According to PET-OMat-S (machine-learned potential), Ti3GaC (Pm-3m) (+3% (001) biaxial strain) has a cell volume per atom of 15.1 Å^3/atom.
According to PBEsol, LaFe2Ge (P63/mmc) (remark: without LO-TO splitting) has a highest-frequency Γ mode without LO–TO splitting of 308 cm-1.
According to rMS-RPBEl, A15 Cr3Ir (pressure: 10 GPa) has a density of states within about 0.2 eV of the Fermi energy of 1.360 states/eV per atom.
At the LDA level, CoCu3C6N6 (P-31m) shows an average electron effective mass of 2.14 m₀.